r²SCAN molecular dynamics gives the recoil ejection of H from the surface of α-cristobalite SiO2(101) with 2.4 OSiMe3 and 2.4 OH per nm² (kick along the outward normal to the H atom, which has 1 H-C bond to the surface and is outermost, 1.63 nm² cell at 0 K) (remark: not checked against measurements) an estimated asymptotic outward kinetic energy of H for an initial recoil energy of 5.152 eV of 0.20 eV and an estimated asymptotic outward kinetic energy of H for an initial recoil energy of 7.01 eV of 2.09 eV.